r²SCAN ΔSCF on r²SCAN+rVV10 geometries run on Ru(0001), with a quarter layer of O in hcp hollows (2×2), surface Ru atom (bonded to H and 9 Ru; 1.2 Å below the adsorbate-free surface's top heavy atom; one of 2 alike) beside intact adsorbed ZnEt2, coverage 0.57 per nm² (remark: its lab check passed, but had no case like this; at best metastable, as a reacted form is lower) finished: BE(Ru 3d5/2) relative to the Fermi edge with single-line experimental calibration = 279.56 eV, Ru 3d5/2 binding energy shift relative to the substrate peak = -0.43 eV, ΔBE_initial(Ru 3d5/2) vs. substrate peak = -0.40 eV, final-state term of ΔE_B(Ru 3d5/2) relative to the substrate peak = -0.03 eV